DFT results

WRuIr2O8 (Pmmm) / DFT (PBE) / lattice constant a: 3.126 Å / lattice constant b: 6.482 Å / lattice constant c: 6.562 Å
(0 0 1)-oriented ordered K0.8Na0.2Cl surface (I4/m), 9.2 Å slab / DFT (PBEsol) / ionization energy: 6.3 eV
molybdenum ditelluride, 2D sheet / DFT (PBEsol) / electron affinity: 3.7 eV
ordered WSi1.5Ge0.5 (Amm2) / r2SCAN meta-GGA / density of states within about 0.2 eV of the Fermi level: 0.083 states/eV per atom
Sr2NI (R-3m), S substituting for N, 1 in 7 / DFT (PBEsol) / lattice constant a: 4.019 Å / lattice constant c: 22.96 Å / mean distance from the doped site to its 6 nearest neighbours: 2.900 Å / change in volume per atom: 2.318 %
ordered WSe0.25S1.75 (Cm), neutral missing S atom (v_S) (site 3 of 7), 24-atom host supercell / r2SCAN+D3(BJ) / mean outward shift of the defect site's first shell of neighbours: -0.042 Å / largest shift of a host atom: 0.049 Å
(1 0 0)-oriented HfVO4 surface (Cmmm), 13.1 Å slab / DFT (PBEsol) (remark: doubtful) / work function: 6.1 eV
Co4HfZrSi4 (C2/m) / DFT (PBE) / density of states within about 0.2 eV of the Fermi level: 0.532 states/eV per atom
wurtzite CdS (P63mc), (11-20) surface, 6.3 Å film / DFT-LDA / computed smallest direct gap: 2.179 eV; vs experimental value: bulk CdS (greenockite, P63mc): band gap 2.4 eV
B6P (R-3m), neutral B-on-P antisite, 28-atom cell / WC (remark: doubtful: the moment doesn't fit the electron count, so bands are partly filled on this k-mesh) / computed widest gap near the Fermi level: 2.192 eV / computed gap between filled and empty levels: 0.000 eV; vs experimental value: undoped B6P (boron carbide type, R-3m): band gap 3.3 eV (300 K, indirect, E perpendicular to c, optical absorption)
(0 1 0)-oriented SnGeSi4 surface (Cm), 6.0 Å thick hydrogen-passivated film / HSE06 hybrid DFT / electron affinity: 3.0 eV
(11-20)-oriented ordered In0.5Ga0.5As surface (P3m1), 8.3 Å slab / HSE06 hybrid DFT / computed smallest direct gap: 1.887 eV; vs experimental value: bulk In0.5Ga0.5As (alloy, F-43m): band gap 0.75 eV
vanadium disilicide, thin (0001)-oriented layer, thickness: approx. 8 Å / revPBE / work function: 4.0 eV
GaAl2N3 (Cm), neutral missing N atom (v_N) (site 6 of 6), 24-atom host supercell / PW91 (remark: doubtful) / net spin moment of the cell: 0.448 μB / largest spin moment on one atom: 0.043 μB
zinc-blende Si0.5Ge0.5, neutral Si antisite on the Ge site (Si_Ge), 54-atom simulation cell, Ge-rich chemical potentials / DFT (PBEsol) / formation energy: -0.1 eV
GeAsSe, neutral Se-on-Ge antisite (site 1 of 2) in a sheet, 24-atom cell / rSCAN (remark: doubtful) / ionization energy: 5.3 eV